Task: estimate the r²SCAN result for cubic Cs₃Sb (ε = -3% along [110], all other strain components zero).
Answer: electron effective mass m* 0.29 m_e

Task: estimate the LDA result for GaAlB2N4 (Pmm2).
Answer: electron effective mass m* 0.42 m_e

Q: What does GGA-PBE give for Ba₂O₆PbZr (Fm3̄m)?
A: The electron effective mass m* is 0.37 m_e.

Task: estimate the GLLB-SC result for ordered SrZr₀.₅Ti₀.₅O₃ (Fm3̄m).
Answer: electron effective mass m* 0.79 m_e

Task: estimate the r²SCAN result for a sheet of HfSn3Se6S2 (-1.5% biaxial strain in its plane).
Answer: electron effective mass m* 0.31 m_e

Q: What does GFN1-xTB (tight binding) give for ordered Si₂.₅Ge₀.₅N₄ (Pm) (uniaxial strain ∥ [100]: +1.5%) (remark: doubtful)?
A: The electron effective mass m* is 0.71 m_e.

Q: What does GGA-PBE give for ordered CdS₀.₈Se₀.₂ (R3m)?
A: The electron effective mass m* is 0.11 m_e.

Q: What does optB86b-vdW give for ordered PbS₀.₂₅Se₀.₂₅Te₀.₅ (Pmm2) (-1.6% isotropic strain within the (001) plane) (remark: doubtful: the result may have an error that comes from the set-up or the analysis)?
A: The electron effective mass m* is 0.13 m_e.

Q: What does revPBE+D3(BJ) give for LiSbF2Br2 (P4mm)?
A: The electron effective mass m* is 0.30 m_e.

Q: What does GGA-PBEsol give for ordered Sn₁.₅GeSi₀.₅N₄ (C2/m) (ε = +2% along [001], all other strain components zero)?
A: The electron effective mass m* is 0.14 m_e.

Task: estimate the LAK result for Ge2HfZrO6 (P4/mmm) (remark: doubtful).
Answer: electron effective mass m* 0.31 m_e

Task: estimate the GGA-PBEsol result for CdHgZn2Se4 (P3m1) (on the lattice of CdHgZn2S4).
Answer: electron effective mass m* 0.06 m_e

Task: estimate the PBE+D3 result for BaBiLi (P6̄2m).
Answer: electron effective mass m* 0.17 m_e

Q: What does r²SCAN give for Li2CdSiTe4 (I-4) (+6.75% shear strain between [100] and [001]) (remark: doubtful)?
A: The electron effective mass m* is 0.63 m_e.

Task: estimate the GGA-PBE result for orthorhombic GeN₂Zn (Pna2₁).
Answer: electron effective mass m* 0.17 m_e

Task: estimate the GGA-PBE result for AlCu₂O₄Sc (C2/m) (uniaxial strain ∥ [010]: -0.5%).
Answer: electron effective mass m* 0.64 m_e

Task: estimate the GGA-PBEsol result for H₂InKO₂ (C2) (remark: doubtful: the gap is so narrow that the bands may be inverted).
Answer: electron effective mass m* 0.04 m_e

Q: What does GGA-PBEsol give for Sr2HfPbO6 (Fm-3m)?
A: The electron effective mass m* is 0.32 m_e.

Q: What does LAK give for Na₂O₆Pt (R3̄) (remark: doubtful)?
A: The electron effective mass m* is 1.15 m_e.

Task: estimate the r²SCAN result for C₅Ge₇ (R3).
Answer: electron effective mass m* 0.33 m_e

Task: estimate the GGA-PBEsol result for ordered Ge₀.₂₅Si₀.₇₅O₂ (P4̄) (uniaxial strain ∥ [100]: +2%).
Answer: electron effective mass m* 0.60 m_e

Q: What does GGA-PBE give for GeSc2SeTe3 (Imm2) (+3% biaxial strain in the (100) plane)?
A: The electron effective mass m* is 0.50 m_e.

Task: estimate the r²SCAN result for BaSrZr2O6 (Imm2).
Answer: electron effective mass m* 0.67 m_e

Q: What does GGA-PBEsol give for CsLiMn3O6 (C2) (remark: doubtful)?
A: The electron effective mass m* is 2.68 m_e.

Task: estimate the GGA-PBE result for Zr3Si3N8 (R3).
Answer: electron effective mass m* 1.04 m_e

Q: What does PW91 give for rhombohedral Al4C3 (R-3m) (-1.6% biaxial strain in the (0001) plane)?
A: The electron effective mass m* is 0.35 m_e.

Task: estimate the GGA-PBEsol result for BaHf₂O₆Pb (Amm2) (remark: doubtful).
Answer: electron effective mass m* 0.69 m_e

Task: estimate the r²SCAN result for ordered BaTi₀.₅Zr₀.₅O₃ (P4/mmm).
Answer: electron effective mass m* 0.67 m_e

Task: estimate the GGA-PBEsol result for ordered Hf₀.₅Zr₀.₅O₂ (Pmmn) (-3% isotropic strain within the (001) plane).
Answer: electron effective mass m* 1.01 m_e

Q: What does PBE+D3(BJ) give for InNPSb (P3m1) (-1% isotropic strain within the (0001) plane) (remark: doubtful: the gap is so narrow that the bands may be inverted)?
A: The electron effective mass m* is 0.45 m_e.

Task: estimate the PBE+D3(BJ) result for Ca₂F₆Mg₂O (Pmmn) (-1% isotropic strain within the (001) plane).
Answer: electron effective mass m* 0.51 m_e

Task: estimate the PW91 result for ordered MgS₀.₇₅Te₀.₂₅ (Pm) (ε = +2.25% along [010], all other strain components zero).
Answer: electron effective mass m* 0.23 m_e